KRbSn2SO2 [C2/m] | LDA (remark: doubtful: it includes the strain energy of another functional's geometry) | energy relative to the composition-weighted average of KRbSn2O3 and KRbSn2S3 in their R-3m forms: 13.79 meV per atom